Simulation summary

According to HSE06, a gallium–tantalum defect pair (GaZr–TaZr) in monoclinic zirconium oxide (charge +1, spin 1/2, about C1 symmetry, nucleus: Zr with 7 O at 2.04 to 2.30 Å, 2.3 Å from the atom with the most spin) (remark: a lower, rearranged state exists; the isotropic part is numerically unsure by about 3 MHz; the isotropic part lacks core polarization) has an isotropic component of the ⁹¹Zr hyperfine tensor of 9.24 MHz. According to PBEsol on HSE06 geometries, an aluminum–scandium defect pair (AlZr–ScHf) in ordered Hf0.5Zr0.5O2 [Pc, monoclinic] (polar orthorhombic phase, Hf and Zr in alternate (001) planes, charge -1, spin 1/2, about C1 symmetry, nucleus: Zr with 7 O at 2.01 to 2.41 Å, 2.41 Å from the atom with the most spin) (remark: this charge is never the stable one; the isotropic part is numerically unsure by about 3 MHz; the isotropic part lacks core polarization) has an isotropic component of the ⁹¹Zr hyperfine tensor of 6.60 MHz.